{"compound": "amorphous InGaZnO4 of low density (5.24 g/cm³)", "system": "In atom (with a share of the trapped electrons; neighbours O at 2.15, 2.18, 2.31 and 2.35 Å; nearest metal Zn at 2.64 Å; 2.8 Å from the defect) at interstitial H (charge -1; as a hydroxyl; nearest metals Ga at 2.5 Å, In at 2.8 Å, Zn at 3.1 Å, Ga at 3.2 Å and Zn at 5.4 Å)", "method": "LAK on r2SCAN geometries", "remark": "such values missed their lab check, which had only other elements; a learned potential made the glass; it may ionize in a larger cell; metals trap two of the electrons, and in HSE06 such forms are almost never as stable as charge +1; includes a lasting rearrangement of the glass", "quadrupole coupling constant C_Q of ¹¹⁵In [MHz]": 281, "asymmetry ηQ of the quadrupole coupling tensor": 0.79}